Calculated properties

Crystal, Symmetry, Theory, Result
europium copper phosphide (EuCu4P3), P4/mmm, r2SCAN meta-GGA, imaginary dielectric function ε_2 (interband only) at 3 eV 16; imaginary dielectric function ε_2 (interband only) at 5 eV 8.6
Mn-Rh-Ga compound MnRhGa, P63/mmc, r2SCAN meta-GGA, imaginary dielectric function ε_2 (interband only) at 0.5 eV 54; imaginary dielectric function ε_2 (interband only) at 0.75 eV 47; imaginary dielectric function ε_2 (interband only) at 1 eV 33; imaginary dielectric function ε_2 (interband only) at 1.25 eV 23; imaginary dielectric function ε_2 (interband only) at 1.5 eV 19; imaginary dielectric function ε_2 (interband only) at 2 eV 16
calcium palladium copper arsenide (Ca2Pd3CuAs4), P-4m2, r2SCAN meta-GGA, imaginary dielectric function ε_2 (interband only) at 0.5 eV 73; imaginary dielectric function ε_2 (interband only) at 0.75 eV 53; imaginary dielectric function ε_2 (interband only) at 1 eV 36; imaginary dielectric function ε_2 (interband only) at 1.25 eV 24; imaginary dielectric function ε_2 (interband only) at 1.5 eV 18; imaginary dielectric function ε_2 (interband only) at 2 eV 7.1
Y-Rh-Pd-Ga compound Y2Rh3PdGa4, P-4m2, r2SCAN meta-GGA, imaginary dielectric function ε_2 (interband only) at 3 eV 9.8; imaginary dielectric function ε_2 (interband only) at 5 eV 5.9
Pd-Au-Ga compound PdAuGa2, C2/m, r2SCAN meta-GGA, imaginary dielectric function ε_2 (interband only) at 3 eV 13; imaginary dielectric function ε_2 (interband only) at 5 eV 6.7
strontium zinc arsenide (SrZnAs2), I4/mmm, r2SCAN meta-GGA, imaginary dielectric function ε_2 (interband only) at 0.5 eV 6.1; imaginary dielectric function ε_2 (interband only) at 0.75 eV 13; imaginary dielectric function ε_2 (interband only) at 1 eV 4.6; imaginary dielectric function ε_2 (interband only) at 1.25 eV 2.5; imaginary dielectric function ε_2 (interband only) at 1.5 eV 2.0; imaginary dielectric function ε_2 (interband only) at 2 eV 1.6
PdGaAl4, I41/amd, r2SCAN meta-GGA, imaginary dielectric function ε_2 (interband only) at 3 eV 27; imaginary dielectric function ε_2 (interband only) at 5 eV 5.6
Ag-Zn-In compound AgZnIn4, P4/mmm, r2SCAN meta-GGA, imaginary dielectric function ε_2 (interband only) at 0.5 eV 85; imaginary dielectric function ε_2 (interband only) at 0.75 eV 40; imaginary dielectric function ε_2 (interband only) at 1 eV 32; imaginary dielectric function ε_2 (interband only) at 1.25 eV 47; imaginary dielectric function ε_2 (interband only) at 1.5 eV 63; imaginary dielectric function ε_2 (interband only) at 2 eV 18
Fe6CoIr, Cmmm, r2SCAN meta-GGA, imaginary dielectric function ε_2 (interband only) at 0.5 eV 73; imaginary dielectric function ε_2 (interband only) at 0.75 eV 48; imaginary dielectric function ε_2 (interband only) at 1 eV 31; imaginary dielectric function ε_2 (interband only) at 1.25 eV 32; imaginary dielectric function ε_2 (interband only) at 1.5 eV 25; imaginary dielectric function ε_2 (interband only) at 2 eV 20
Ca2PtGeSi2, Fmmm, r2SCAN meta-GGA, imaginary dielectric function ε_2 (interband only) at 0.5 eV 42; imaginary dielectric function ε_2 (interband only) at 0.75 eV 32; imaginary dielectric function ε_2 (interband only) at 1 eV 15; imaginary dielectric function ε_2 (interband only) at 1.25 eV 8.0; imaginary dielectric function ε_2 (interband only) at 1.5 eV 8.4; imaginary dielectric function ε_2 (interband only) at 2 eV 11
La-Ag-Sn compound La4Ag3Sn, I4/mmm, r2SCAN meta-GGA, imaginary dielectric function ε_2 (interband only) at 3 eV 11; imaginary dielectric function ε_2 (interband only) at 5 eV 7.6
strontium iridium platinum silicide (Sr2IrPt3Si4), P-4m2, r2SCAN meta-GGA, imaginary dielectric function ε_2 (interband only) at 0.5 eV 41; imaginary dielectric function ε_2 (interband only) at 0.75 eV 54; imaginary dielectric function ε_2 (interband only) at 1 eV 35; imaginary dielectric function ε_2 (interband only) at 1.25 eV 36; imaginary dielectric function ε_2 (interband only) at 1.5 eV 25; imaginary dielectric function ε_2 (interband only) at 2 eV 15
La-Rh-Ga compound La2RhGa2, C2/m, r2SCAN meta-GGA, imaginary dielectric function ε_2 (interband only) at 0.5 eV 56; imaginary dielectric function ε_2 (interband only) at 0.75 eV 47; imaginary dielectric function ε_2 (interband only) at 1 eV 40; imaginary dielectric function ε_2 (interband only) at 1.25 eV 29; imaginary dielectric function ε_2 (interband only) at 1.5 eV 24; imaginary dielectric function ε_2 (interband only) at 2 eV 21
Sc4Pd2CuAl, R-3m, r2SCAN meta-GGA, imaginary dielectric function ε_2 (interband only) at 3 eV 8.2; imaginary dielectric function ε_2 (interband only) at 5 eV 9.1
Hf-Nb-Al compound HfNbAl6, P4/mmm, r2SCAN meta-GGA, imaginary dielectric function ε_2 (interband only) at 0.5 eV 33; imaginary dielectric function ε_2 (interband only) at 0.75 eV 24; imaginary dielectric function ε_2 (interband only) at 1 eV 19; imaginary dielectric function ε_2 (interband only) at 1.25 eV 16; imaginary dielectric function ε_2 (interband only) at 1.5 eV 21; imaginary dielectric function ε_2 (interband only) at 2 eV 23
Au-Ga-Sn compound Au4GaSn, C2/m, r2SCAN meta-GGA, imaginary dielectric function ε_2 (interband only) at 0.5 eV 63; imaginary dielectric function ε_2 (interband only) at 0.75 eV 49; imaginary dielectric function ε_2 (interband only) at 1 eV 28; imaginary dielectric function ε_2 (interband only) at 1.25 eV 19; imaginary dielectric function ε_2 (interband only) at 1.5 eV 16; imaginary dielectric function ε_2 (interband only) at 2 eV 15